First-principles data

formula & space group & system & method & remark & result \\
\hline
BaCa3Sr2Fe2O12 & P-4 & - & DFT-HSE06 & doubtful & net magnetic moment μ 0.40 μ_B/atom \\
lanthanum oxide (LaO$_{2}$) & Amm2, no. 38 & (010)-oriented surface, 5.6 Å film & DFT-PBEsol & - & surface energy per unit area 1.10 J/m2 \\
intermetallic V$_{5}$Al$_{3}$ & I$\bar{4}$m2, no. 119 & - & DFT-r2SCAN & - & a 3.712 Å; unit cell dimension c 16.12 Å; volumetric mass density 5.019 g/cm^3; average nearest-neighbor distance 2.625 Å; min. internuclear distance 2.624 Å \\
calcium zirconium nitride (CaZr$_{3}$N$_{4}$) & P6$_{3}$/mmc, no. 194 & Ti$_{Zr}$ (site 2 of 2), 1 in 18 & OFR2 & doubtful: it includes the strain energy of another functional's geometry & energy of substitution 0.55 eV \\
intermetallic NiCu$_{7}$Zn$_{4}$ & P$\bar{1}$, no. 2 & neutral V$_{Zn}$ (site 2 of 2), 24-atom cell & BEEF-vdW & - & DOS within ~0.4 eV of E$_{F}$ 0.346 states/eV per atom \\
IrNi3Si4 & R3 & Mn substituting for Ni, 1 in 12 & DFT-r2SCAN & - & energy of substitution -0.25 eV \\
In2Al3P3As2 & Imm2 & (100) surface, 8.1 Å film & DFT-HSE06 & - & calculated band-gap energy 1.86 eV \\
AlTi$_{3}$N$_{2}$ MAX phase & - & neutral V$_{Ti}$ (6-fold site), 48-atom cell & r2SCAN+rVV10 & - & DOS within ~0.4 eV of E$_{F}$ 0.431 states/eV per atom \\
magnesium vanadium iodide (Mg$_{2}$VI$_{6}$) & C2/m, no. 12 & sheet, 2 layers & EV93 & - & effective mass of electrons 1.73 m0 \\
uranium iron sulfide (U$_{2}$FeS$_{5}$) & C2/c, no. 15 & As$_{S}$ (3-fold site), 1 in 20 & DFT (LDA) & doubtful: it includes the strain energy of another functional's geometry & energy of substitution 1.57 eV \\
Re$_{2}$SSe$_{2}$Te & P$\bar{1}$, no. 2 & - & HSE06+D3 & - & a 6.591 Å; lattice parameter b 6.782 Å; unit cell dimension c 6.751 Å; volumetric mass density 8.957 g/cm^3; average nearest-neighbor distance 2.428 Å; average interlayer spacing 6.534 Å \\
YSc4In3N8 & P2/m & neutral Sc vacancy (site 2 of 2), 32-atom cell, from the pure elements & DFT-PBEsol & doubtful & E$_{f}$ 9.19 eV \\
2H-cadmium(II) iodide & - & sheet, 1 layer & DFT-r2SCAN & - & ionisation energy 6.63 eV \\
lithium iridium oxide (Li$_{4}$IrO$_{5}$) & I4/m, no. 87 & - & SevenNet-0 (machine-learned potential) & doubtful: it relaxed to a cell whose proportions differ from the given one's by over 8% & compression modulus 52 GPa \\
potassium indium fluoride (KInF$_{3}$) & R$\bar{3}$, no. 148 & - & DFT-r2SCAN & - & compression modulus 35 GPa \\
intermetallic Au$_{5}$Ag$_{6}$Zn(001) surface & Immm, no. 71 & 6.0 Å film & PET-OMat-S (machine-learned potential) & - & surface energy per unit area 0.84 J/m2 \\
α-gallia(0001) surface & R$\bar{3}$c, no. 167 & 6.7 Å film & DFT-r2SCAN & - & ionisation energy 7.26 eV \\
intermetallic Mg$_{6}$Pt$_{2}$Ag(10$\bar{1}$1) surface & P$\bar{3}$m1, no. 164 & 7.2 Å film & DFT-r2SCAN & - & average nearest-neighbor distance 2.645 Å; slab thickness d between the centres of the outermost atoms 7.035 Å; min. internuclear distance 2.555 Å \\
CrTi$_{5}$C$_{2}$N$_{4}$ & P1, no. 1 & neutral H$_{i}$, 24-atom cell & DFT (LDA) & - & DOS within ~0.4 eV of E$_{F}$ 0.487 states/eV per atom; total spin moment per cell 0.000 μ_B; largest on-site spin moment 0.000 μ_B \\
intermetallic La$_{4}$CoBi$_{2}$(100) surface & I4/mmm, no. 139 & 9.9 Å film & DFT-PBEsol & - & surface energy per unit area 0.78 J/m2 \\
intermetallic MgIr$_{4}$Zn$_{2}$Ga & P4/mmm, no. 123 & neutral V$_{Zn}$ (site 2 of 2), 32-atom cell & DFT-r2SCAN & - & DOS within ~0.4 eV of E$_{F}$ 0.673 states/eV per atom \\
Mg$_{2}$SiO$_{4}$ (magnesium orthosilicate) & Fddd, no. 70 & (010)-oriented surface, 4.7 Å film & DFT-HSE06 & - & surface energy per unit area 0.66 J/m2 \\
Hg$_{2}$SO$_{4}$ (mercurous sulphate) & P2/c, no. 13 & neutral V$_{Hg}$, 28-atom cell, from the pure elements & DFT (LDA) & - & E$_{f}$ 2.09 eV \\
intermetallic Sc$_{4}$PtIn$_{3}$ & P4/mmm, no. 123 & neutral In$_{Pt}$, 32-atom cell, from the pure elements & PET-OMat-S (machine-learned potential) & - & E$_{f}$ 2.05 eV \\
Be$_{2}$HgZnTe$_{2}$Se$_{2}$ & Cm & - & DFT-r2SCAN & - & calculated band-gap energy 0.65 eV \\
Ti5RhSb2 & I4/mcm & (101) surface, 11.5 Å film & PET-MAD-S 1.6 (machine-learned potential) & - & surface energy per unit area 1.68 J/m2 \\
cesium rubidium chromium fluoride (CsRb$_{2}$CrF$_{6}$) & Fm$\bar{3}$m, no. 225 & - & DFT-PBEsol & - & ΔH$_{f}$ -2.74 eV per atom \\
InAt$_{3}$ & C2/m, no. 12 & sheet, 1 layer & DFT (LDA) & - & effective mass of electrons 1.04 m0 \\
intermetallic TiIn & - & (001) film, about 10 Å thick ({10-10} on the underlying hexagonal axes), with Ga for the outermost In & SOGGA & - & DOS within ~0.2 eV of E$_{F}$ 1.194 states/eV per atom; electron spin polarization in an energy window around E$_{F}$ -16.18 %; largest on-site spin moment 0.751 μ_B \\
sodium iron aluminum hydride (NaFeAlH$_{6}$) & P312, no. 149 & neutral F$_{i}$, 72-atom cell & mTASK & doubtful: the cell's symmetry or starting geometry may have kept it from a lower structure & largest on-site spin moment 0.191 μ_B \\
Ti2AgAl3 & R-3m & neutral He interstitial, 24-atom cell & DFT-PBEsol & - & DOS within ~0.4 eV of E$_{F}$ 0.770 states/eV per atom; electron spin polarization in an energy window around E$_{F}$ -3.24 % \\
Hf2MnIn & P4/mmm & (110) surface, 4.4 Å film & DFT-r2SCAN & - & DOS within ~0.2 eV of E$_{F}$ 0.714 states/eV per atom \\